Computed values

r²SCAN+U+rVV10 and HSE06 predicts that MoN₂F₅ (Immm) has a highest polar longitudinal frequency of 770 cm-1.
r2SCAN meta-GGA predicts that IrVGe (F4̄3m) has a highest polar longitudinal frequency of 290 cm-1.
r²SCAN and PBEsol+U gives FeCu₂SiSe₄ (I4̄2m) a highest polar longitudinal frequency of 405 cm-1.
r2SCAN meta-GGA predicts that TbSeO₃Cl (Pnma) has a highest polar longitudinal frequency of 908 cm-1.
r²SCAN and HSE06 gives Mn₂Sr₂O₄Se (Pnma) a highest polar longitudinal frequency of 672 cm-1.
r2SCAN meta-GGA predicts that Ag2SeO4 (Fddd) has a highest polar longitudinal frequency of 853 cm-1.
r²SCAN+U and HSE06 predicts that CoMgGe₂O₆ (P1̄) has a highest polar longitudinal frequency of 890 cm-1.
r²SCAN and r²SCAN+rVV10 gives NaCsS (P4/nmm) a highest polar longitudinal frequency of 269 cm-1.